Simulation summary

Calculations on ZrNiSi (P63mc) with DFT-HSE06 yield a formation energy of -0.9 eV per atom.

With DFT-HSE06, we obtain for Al3Pt (R-3m, #166) a formation energy of -0.5 eV per atom.

With DFT (LDA), we obtain for AlCuZr (P6_3/mmc, #194) a formation energy of -0.4 eV per atom.

With rev-vdW-DF2, we obtain for Ba2LuPdO6 (Fm-3m) (remark: doubtful: it includes the strain energy of another functional's geometry) a formation energy of -2.4 eV per atom.

With r²SCAN+D3(BJ), we obtain for ZnCd2CaSe4 (R3m, #160) a formation energy of -1.0 eV per atom.

Calculations on TiRhCuSi2 (I-4m2) with DFT (LDA) (remark: doubtful: it includes the strain energy of another functional's geometry) yield a formation energy of -0.6 eV per atom.

With r²SCAN+SOC, we obtain for Bi2Sc2STe5 (R3m) (remark: doubtful: it includes the strain energy of another functional's geometry) a formation energy of -0.8 eV per atom.

With DFT-PBEsol, we obtain for Al2NP (Cm) a formation energy of -0.8 eV per atom.

With DFT-HSE06, we obtain for ordered Hf0.5Ti0.5Al (P4/mmm, #123) (remark: doubtful: it includes the strain energy of another functional's geometry) a formation energy of -0.4 eV per atom.

With SevenNet-0+D3(BJ) (machine-learned potential), we obtain for Bi2Au2O2SSe (P4mm, #99) a formation energy of -0.6 eV per atom.

With r²SCAN+rVV10, we obtain for MgRbAsCl6 (P312, #149) a formation energy of -1.6 eV per atom.

With DFT-r2SCAN, we obtain for Ga2Au2La (I4/mmm, #139) a formation energy of -0.7 eV per atom.

Calculations on Al4AgCuSr2Si2 (C2, #5) with DFT-PBEsol (remark: doubtful: it relaxed to a cell whose proportions differ from the given one's by over 8%) yield a formation energy of -0.3 eV per atom.

With DFT (LDA), we obtain for caesium arsenate (P6_3, #173) (remark: doubtful: it includes the strain energy of another functional's geometry) a formation energy of -1.7 eV per atom. As measured, Cs3AsO4 (phase not stated) has a formation enthalpy of -2.1616 eV/atom (298.15 K).

With AM05, we obtain for TiVNb2O8 (Immm) (remark: doubtful: it includes the strain energy of another functional's geometry) a formation energy of -2.6 eV per atom.

Calculations on PtMn2Ge (P4/mmm, #123) with DFT-HSE06 yield a formation energy of -0.4 eV per atom.

Calculations on Al4IrRh3 (P4/mmm, #123) with DFT-r2SCAN yield a formation energy of -1.1 eV per atom.

Calculations on GaCuHf (P-6m2, #187) with PET-OMat-S (machine-learned potential) yield a formation energy of -0.4 eV per atom.

With DFT-HSE06, we obtain for AlPtLaSi2 (I4mm, #107) a formation energy of -0.9 eV per atom.

Calculations on Mg3MoW2Rh6 (Cmmm) with DFT-PBEsol yield a formation energy of -0.3 eV per atom.

With DFT-HSE06, we obtain for Ru3NiAl4 (Pmmm) (remark: doubtful: it includes the strain energy of another functional's geometry) a formation energy of -0.9 eV per atom.

Calculations on ordered Rb0.5K0.5SbS2 (C2, #5) with MS2 (remark: doubtful: it includes the strain energy of another functional's geometry) yield a formation energy of -0.8 eV per atom.

Calculations on CsKSbF6 (P3m1) with SevenNet-0 (machine-learned potential) yield a formation energy of -2.6 eV per atom.

With SCAN, we obtain for CoTi6Se2 (P-62m, #189) (remark: doubtful: it includes the strain energy of another functional's geometry) a formation energy of -0.7 eV per atom.

Calculations on AgKC2 (P4/mmm, #123) with vdW-DF2 yield a formation energy of 0.0 eV per atom.

With r²SCAN+rVV10, we obtain for Al3NiAg2 (P4/mmm, #123) a formation energy of -0.2 eV per atom.

Calculations on IrNi4Zn5 (P4/mmm) with DFT-r2SCAN yield a formation energy of -0.2 eV per atom.

With vdW-DF-C09, we obtain for InSbO3 (R3m, #160) a formation energy of -1.4 eV per atom.

Calculations on MgIn2SiO6 (R3) with WC yield a formation energy of -2.2 eV per atom.

Calculations on AlAuS2 (I-42d, #122) with DFT-PBEsol yield a formation energy of -0.6 eV per atom.

Calculations on ordered RuTa0.5Nb0.5N2 (P3m1, #156) with DFT-PBEsol yield a formation energy of -0.3 eV per atom.

With DFT-HSE06, we obtain for RbNaBr2 (P4/nmm) a formation energy of -1.8 eV per atom.